{"formula": "SrRu2As2", "sg": "I4/mmm", "xc": "GGA-PBE", "net moment [μB per atom]": 0.00}
{"formula": "Ba3Mn2Fe2O8", "sg": "P1, #1", "xc": "r²SCAN", "net moment [μB per atom]": 0.00}
{"formula": "Hg3TaSe2F6", "sg": "P-3m1, #164", "xc": "r²SCAN+rVV10", "net moment [μB per atom]": 0.00}
{"formula": "RbAu", "sg": "F-43m", "xc": "GGA-PBE", "net moment [μB per atom]": 0.00}
{"formula": "K2CrS2", "sg": "Ibam, #72", "xc": "GGA-PBE", "net moment [μB per atom]": 0.00}
{"formula": "Sc3Zr", "sg": "P63/mmc, #194", "xc": "GGA-PBE", "net moment [μB per atom]": 0.00}
{"formula": "Cu2MnFeS4", "sg": "P-421m", "xc": "r²SCAN", "net moment [μB per atom]": 0.12}
{"formula": "Ba3TaO4(AsO4)", "sg": "R3m", "xc": "r²SCAN", "net moment [μB per atom]": 0.00}